Calculated properties

## Ba2LaTaO6 (C2/m)
r2SCAN+rVV10 results
remark: doubtful
electron effective mass: 0.78 m_e

## CaO₂STi (P4/mmm)
DFT (r2SCAN) results
volume: 15 Å³/atom